Computed values

Task: estimate the LAK on r²SCAN geometries result for an In atom (bonded to 6 O; 3.45 Å from the defect) at an O vacancy with one H 2.9 Å away (charge -1; as H on metal; the missing O was bonded to 2 Ga and 1 Zn; the metals nearest to the vacant site are In at 2.1 Å, In at 2.1 Å, Zn at 2.2 Å, Zn at 3.3 Å and Ga at 3.4 Å) in amorphous In-Ga-Zn oxide (In:Ga:Zn = 2:1:2) (remark: such values missed their lab check, which had only other elements; a learned potential made the glass; it may ionize in a larger cell; metals trap two of the electrons, and in HSE06 such forms are almost never as stable as charge +1; includes a lasting rearrangement of the glass).
Answer: ¹¹⁵In nuclear quadrupole coupling constant (C_Q) 65 MHz

Q: What does HSE06-D3//r²SCAN+rVV10 give for dicobalt hexacarbonyl tert-butylacetylene adsorbed on GaN(0001), with OH on three in four of the top Ga atoms and H2O on the rest (coverage 0.95 per nm², intact) (remark: not checked against measurements; the slab has an unscreened polarization field; the surface is metastable, as it has a lower form)?
A: The ΔE_ads (negative means binding) is -0.96 eV.

Task: estimate the DD-r²SCAN result for a tantalum–yttrium defect pair (Ta_Hf–Y_Zr) in ordered Hf0.5Zr0.5O2 (Pc) (an ordered alloy, in its lowest form at each charge) (remark: not checked against measurements).
Answer: defect relaxation volume for q = 0 3.0 Å³, biaxial strain coefficient of the formation energy, (001) plane, tensile strain positive, charge state q = 0 -54 meV/% and dE_f/dε (uniaxial stress ∥ [100], tensile ε > 0, q = 0) -16 meV/%

Q: What does r²SCAN+rVV10 on rescaled rev-vdW-DF2 geometries give for one magnesium atom incorporated on the zirconium sublattice of ZrSi2 at 4.3 Å below the silicon-terminated (021) face (axes c < a < b) (remark: the same calculation in rev-vdW-DF2 missed its lab check on pure metals)?
A: The formation energy of substitutional Mg on the Zr site (referenced to the elemental solids) is 3.33 eV and the seg. energy (ref. like site at depth 4.6 Å, negative favors this site) is 0.11 eV.

Task: estimate the transition-state theory with Eckart tunneling on ωB97M-V//ωB97X-D3(BJ) result for the gas-phase protolysis WH2Cp2 + HBr → WHCp2Br + H2 (remark: this method missed its lab check on rates).
Answer: log10 P_rxn (per collision, T = 100 °C, high-pressure limit) -16.8, log10 P_rxn (per collision, T = 200 °C, high-pressure limit) -13.9, log10 P_rxn (per collision, T = 300 °C, high-pressure limit) -12.1 and log10 P_rxn (per collision, T = 400 °C, high-pressure limit) -10.8

Q: What does rev-vdW-DF2 give for the dissociation of adsorbed CH2CCH2 into adsorbed CH2CCH and H on the Hf/N-terminated HfN(100) surface?
A: The transition-state C–H bond length for the bond being broken is 1.57 angstrom, the magnitude of the imaginary vibrational wavenumber at the saddle point, slab kept rigid is 823 cm^-1, the total net Bader charge of the adsorbed species in the TS geometry is -1.16 e and the change in forward activation energy on including zero-point energy is -0.17 eV.

Q: What does r²SCAN on HSE06 geometries give for a calcium–silicon defect pair (Ca_Al–Si_Al) in wurtzite AlN (charge +1, spin 1/2, about C1 symmetry, nucleus: Al with 4 N at 1.86 to 1.94 Å, 1.94 Å from the atom with the most spin) (remark: the isotropic part lacks core polarization)?
A: The ²⁷Al isotropic hyperfine coupling constant is -21.1 MHz and the ²⁷Al dipolar hyperfine coupling b (A_∥ = a_iso + 2b) is 0.72 MHz.

Task: estimate the DFT-r2SCAN result for an O atom (bonded to 3 Ga; 3.32 Å from the defect) at an O vacancy (charge 0; the missing O was bonded to 3 Ga; nearest metals Ga at 1.4 Å, Ga at 1.7 Å, Ga at 2.3 Å, Ga at 3.3 Å and Ga at 3.4 Å) in glassy Ga2O3 (remark: not checked against measurements; a learned potential made the glass; includes a lasting rearrangement of the glass; with the core hole its sign may differ).
Answer: initial-state ΔBE(O 1s) vs. the O mean in the defect-free film -0.03 eV and defect-induced initial-state shift in the O 1s binding energy of the same atom -0.42 eV

Q: What does r²SCAN with a full core hole give for an O atom (neighbours Ga at 1.85 Å (which has 4 O), Ga at 1.85 Å (4 O), Zn at 1.99 Å (5 O)) in amorphous gallium-zinc oxide (5:1 Ga:Zn) (defect-free, quenched sample 6, 1 eV broadening, energy scale calibrated to ZnO's measured peak) (remark: not checked against measurements; a learned potential made the glass)?
A: The σ_peak (O K-edge absorption, 1st of 3 peaks) is 1.04 Mb, the O K-edge absorption cross section at the 2nd of 3 peaks is 1.02 Mb and the oxygen K-edge X-ray absorption cross section at peak 3 of 3 is 0.44 Mb.

Task: estimate the DFT-r2SCAN result for aluminum-site vanadium in ordered Ga0.125Al0.875N (Cm) (an ordered alloy, on the 4b site with 4 N neighbours at a mean 1.89 Å).
Answer: distance between V and its nearest neighbor N in the +2 charge state 1.82 angstrom, off-center distance of the V dopant, charge state +2 0.02 angstrom, distance between V and its nearest neighbor N in the +1 charge state 1.90 angstrom, off-center distance of the V dopant, charge state +1 0.04 angstrom, distance between V and its nearest neighbor N in the 0 charge state 1.97 angstrom and off-center distance of the V dopant, charge state 0 0.05 angstrom

Q: What does RPBE//r²SCAN+rVV10 give for the reaction GaCl3(g) → GaCl2* + Cl* (dissociative adsorption) at the two atoms of one dimer (bare Si and bare Si) on 2×1-reconstructed Si(001), otherwise H-terminated (2.36 nm² cell) (remark: not checked against measurements)?
A: The E_ads before reaction (negative = bound) is -0.66 eV.

Task: estimate the HSE06 on r²SCAN geometries result for the 24 In atoms in amorphous In-Ga-Zn oxide (In:Ga:Zn = 2:3:1) (defect-free, quenched sample 5) (remark: such values missed their lab check, which had only other elements; a learned potential made the glass).
Answer: mean absolute ¹¹⁵In NQCC (C_Q) over all In nuclei 209 MHz, average absolute ¹¹⁵In NQCC (C_Q) across the 8 sites bonded to 5 O atoms 212 MHz and average absolute ¹¹⁵In NQCC (C_Q) across the 16 sites bonded to 6 O atoms 207 MHz